DFT results

When BiEu$_3$P (P-6m2, No. 187) is calculated with WC, the net magnetization is 4.20 μB/atom.

When FeNiPdPt (Pmmm, No. 47) (uniaxially strained by +1% along [010]) is calculated with WC, the net magnetization is 1.15 μB/atom.

We ran AM05 on NiAs2O6 (P-31m) and found that its net magnetization is 0.22 μB/atom.

When Fe (Im-3m, No. 229) (under biaxial strain of +1.6% in the (001) plane, other dimensions fixed) is calculated with LDA, the net magnetization is 2.03 μB/atom. As measured, unstrained Fe (Im-3m) has a saturation moment per atom of 2.22 μB (from saturation magnetisation).

We ran PBE+U on As$_3$MnO$_{13}$Pb$_4$ (R3m, No. 160) and found that its net magnetization is 0.19 μB/atom.

When Co$_3$Fe (P4/mmm, No. 123) is calculated with revPBE, the net magnetization is 1.81 μB/atom.

When AlO$_4$Ru$_2$ (Fd-3m, No. 227) is calculated with r²SCAN, the net magnetization is 0.14 μB/atom.

When Co$_3$P$_2$Sc (P6/mmm, No. 191) (under +1.2% shear between [1-100] and [0001]) is calculated with PBE, the net magnetization is 0.03 μB/atom.

When Fe$_2$HfO$_6$Zn (R3, No. 146) (under +1.5% shear between [0001] and [11-20]) is calculated with PBE, the net magnetization is 0.00 μB/atom.

We ran PBEsol on Mn (Im-3m) (remark: not the ground state) and found that its net magnetization is 0.82 μB/atom.

We ran PBEsol on L12 FePt$_3$ (remark: not the ground state) and found that its net magnetization is 1.02 μB/atom. Experimentally, FePt3 (disordered, Fm-3m) has a saturation moment per atom of 1 μB (disordered by plastic deformation, 24.9 at.% Fe).

When gamma-Ni is calculated with WC, the net magnetization is 0.66 μB/atom. As measured, it has a saturation moment per atom of 0.6 μB (bulk value).